Simulation summary

At the r2SCAN+rVV10+SOC level, a substitutional scandium impurity at the zirconium site (Sc_Zr) in Zr2Pd9Ge (P4/mmm) (1 out of 4) (remark: doubtful: the average over energy may be far from the value at the Fermi level itself, and can even change the other way) shows a density of states within about 0.4 eV of the Fermi level of 0.224 states/eV per atom.
At the r2SCAN+SOC level, a substitutional platinum impurity at the palladium site (Pt_Pd) (next to 3 Ga, 4 Pd, 3 Sc and 1 Zr) in ScZrPd4Ga2 (P-6m2) (1 out of 16) shows a density of states within about 0.4 eV of the Fermi level of 0.529 states/eV per atom.